Calculated properties

[r2SCAN+rVV10] C26H38CuN4O8 (P1): electrons per atom (filled shells, C 2p) = 2.7, band centre from the valence band top (filled shells, C 2p) = -5.48 eV, electrons per atom (filled shells, O 2p) = 4.7, band centre from the valence band top (filled shells, O 2p) = -3.63 eV
[r2SCAN+U] Sr4FeRh2O9 (P321): mean Bader basin volume (Sr) = 16.2 Å³, mean Bader basin volume (Fe) = 9.1 Å³, mean Bader basin volume (Rh) = 10.9 Å³, mean Bader basin volume (O) = 13.2 Å³